compound  symmetry  case  functional  remark  result
LiRh₃ intermetallic  Imm2, no. 44  (111) single crystal, transport along [101̄], fully diffuse surface scattering (p = 0)  r²SCAN + a Boltzmann size-effect model  not checked against measurements; its bulk resistivity comes from a calculation that missed its lab check  square-wire resistivity at 295 K (5 nm wide) 21.1 μΩ cm; square-wire resistivity at 295 K (10 nm wide) 16.2 μΩ cm; square-wire resistivity at 295 K (20 nm wide) 13.6 μΩ cm
TiRuP (titanium ruthenium phosphide)  P6̄2m, no. 189  (112̄0) single crystal, transport along [0001], fully diffuse surface scattering (p = 0)  RPBE + a Boltzmann size-effect model  not checked against measurements; its bulk resistivity comes from a calculation that missed its lab check; the phonons aren't converged; the lattice has imaginary phonons at 295 K in one or more functionals; the mean free path is too short for Boltzmann transport to be reliable  square-wire resistivity at 295 K (5 nm wide) 206 μΩ cm; square-wire resistivity at 295 K (10 nm wide) 202 μΩ cm; square-wire resistivity at 295 K (20 nm wide) 200 μΩ cm
Ta₃B₄ (tantalum boride)  Immm, no. 71  orientation-averaged, single crystal, diffuse surface scattering (p = 0)  PBEsol + a Boltzmann size-effect model  not checked against measurements; its bulk resistivity comes from a calculation that missed its lab check  square-wire resistivity at 295 K (5 nm wide) 29.5 μΩ cm; square-wire resistivity at 295 K (10 nm wide) 19.2 μΩ cm; square-wire resistivity at 295 K (20 nm wide) 13.9 μΩ cm; square-wire resistivity at 295 K (50 nm wide) 10.8 μΩ cm
Pd3Be  Cmcm  averaged over orientations, single crystal with fully diffuse surfaces  RPBE + a Boltzmann size-effect model  not checked against measurements; its bulk resistivity comes from a calculation that missed its lab check  square-wire resistivity at 295 K (5 nm wide) 32.1 μΩ cm; square-wire resistivity at 295 K (10 nm wide) 19.3 μΩ cm; square-wire resistivity at 295 K (20 nm wide) 12.8 μΩ cm; square-wire resistivity at 295 K (50 nm wide) 8.84 μΩ cm